- W2Se3S(11-20) surface (R3m): r²SCAN+rVV10 surface energy 1.95 J/m^2
- Sc3HfSi4O13N (C2/m): DFT-r2SCAN shear modulus of elasticity 81 GPa, Young's modulus of elasticity 211 GPa